Simulation summary

rearranged OH-terminated amorphous Ta2O5 after adsorption of 1.6 HCl/nm², removal of one surface atom as H2O(g), 1.27 nm² cell; HSE06//r²SCAN+rVV10 (remark: not checked against measurements; an upper bound; one patch of a glass that a learned potential made; the starting surface has a lower form); removal energy (at the easiest site found, with any ligands taken from the surface): 0.61 eV
initially bare diamond(100), with symmetric dimers (2×1), after adsorbing 2.0 Cl per nm², removal of one surface atom as CCl2(g), 1.01 nm² cell; r²SCAN+rVV10 (remark: not checked against measurements; an upper bound; its electronic state is in doubt; r2SCAN+rVV10's magnetism here may be an artefact); removal energy (at the easiest site found, with any ligands taken from the surface): 9.12 eV
initially bare 4H-SiC(11-20), after adsorbing 18.6 H per nm², removal of one surface atom as SiH4(g), 1.07 nm² cell; RPBE//r²SCAN+rVV10 (remark: not checked against measurements; a rebuilt layer, which a real surface needn't reach; an upper bound); removal energy (at the easiest site found, with any ligands taken from the surface): 2.52 eV
Ge(110), with one H on each top Ge atom, after adsorbing 8.8 O per nm², removal of one surface atom as GeO(g), 1.36 nm² cell; HSE06//r²SCAN+rVV10 (remark: not checked against measurements; an upper bound); removal energy (at the easiest site found, with any ligands taken from the surface): 4.13 eV
initially bare CoSi2(111), ending in a Si-Co-Si trilayer, after adsorbing 0.9 S per nm², removal of one surface atom as SiS(g), 1.10 nm² cell; r²SCAN+rVV10 (remark: not checked against measurements; an upper bound); removal energy (at the easiest site found, with any ligands taken from the surface): 4.39 eV
N/Si(100), coverage 1.7 N nm⁻², adsorbed on the clean p(2×2) buckled-dimer reconstruction, removal of one surface atom as Si(g), 1.18 nm² cell; r²SCAN+rVV10 (remark: not checked against measurements; a rebuilt layer, which a real surface needn't reach; an upper bound); removal energy (at the easiest site found, with any ligands taken from the surface): 5.31 eV
I adsorbed on clean Rh(100), coverage 10.5 nm⁻², removal of one surface atom as RhI4(g), 1.15 nm² cell; r²SCAN+rVV10 (remark: not checked against measurements; a rebuilt layer, which a real surface needn't reach; an upper bound; r2SCAN+rVV10's magnetism here may be an artefact); removal energy (at the easiest site found, with any ligands taken from the surface): 2.72 eV
Br adsorbed on clean Nb(110), coverage 9.8 nm⁻², removal of one surface atom as NbBr5(g), 0.92 nm² cell; r²SCAN+rVV10 (remark: not checked against measurements; an upper bound); removal energy (at the easiest site found, with any ligands taken from the surface): 6.98 eV
initially bare cubic TaN(100) after substitution of 1.3 N per nm², each by 2 O, removal of one surface atom as Ta(g), 0.77 nm² cell; rev-vdW-DF2//r²SCAN+rVV10 (remark: not checked against measurements; a rebuilt layer, which a real surface needn't reach; an upper bound; r2SCAN+rVV10's magnetism here may be an artefact; the starting surface has a lower form); removal energy (at the easiest site found, with any ligands taken from the surface): 12.97 eV
S adsorbed on clean ZrN(100), coverage 4.8 nm⁻², removal of one surface atom as Zr(g), 0.84 nm² cell; RPBE//r²SCAN+rVV10 (remark: not checked against measurements; a rebuilt layer, which a real surface needn't reach; an upper bound); removal energy (at the easiest site found, with any ligands taken from the surface): 7.94 eV
GaN(10-10), with one NH2 on each top Ga and one H on each top N, after adsorbing 6.1 HCl per nm², removal of one surface atom as NH3(g), 0.99 nm² cell; r²SCAN+rVV10 (remark: not checked against measurements; an upper bound); removal energy (at the easiest site found, with any ligands taken from the surface): 0.71 eV
rearranged form of fluorinated α-Al2O3(1-102), with terminal F and bridging F, after replacing 2.5 O per nm² by 2 F each, removal of one surface atom as AlF3(g), 1.22 nm² cell; rev-vdW-DF2//r²SCAN+rVV10 (remark: not checked against measurements; a rebuilt layer, which a real surface needn't reach; an upper bound); removal energy (at the easiest site found, with any ligands taken from the surface): 3.17 eV
hydroxylated m-ZrO2(001) (7.5 bridging OH/nm²) after adsorption of 7.5 HCl/nm², removal of one surface atom as ZrCl4(g), 1.07 nm² cell; RPBE//r²SCAN+rVV10 (remark: not checked against measurements; a rebuilt layer, which a real surface needn't reach; an upper bound); removal energy (at the easiest site found, with any ligands taken from the surface): -0.45 eV
Cl adsorbed on clean Co(0001), coverage 19.0 nm⁻², removal of one surface atom as CoCl2(g), 0.63 nm² cell; RPBE//r²SCAN+rVV10 (remark: not checked against measurements; a lower structure may exist; a rebuilt layer, which a real surface needn't reach; an upper bound; its electronic state is in doubt; may include the layer's own relaxation); removal energy (at the easiest site found, with any ligands taken from the surface): 0.26 eV
TiSi2(C54)(001), rearranged from the bare surface, at 3.8 adsorbed O per nm², removal of one surface atom as TiO2(g), 1.57 nm² cell; rev-vdW-DF2//r²SCAN+rVV10 (remark: not checked against measurements; a rebuilt layer, which a real surface needn't reach; an upper bound); removal energy (at the easiest site found, with any ligands taken from the surface): 6.57 eV
initially adsorbate-free monoclinic WO3(001) after uptake of 3.7 HBr per nm², removal of one surface atom as WO2Br2(g), 1.08 nm² cell; HSE06//r²SCAN+rVV10 (remark: not checked against measurements; an upper bound); removal energy (at the easiest site found, with any ligands taken from the surface): 2.50 eV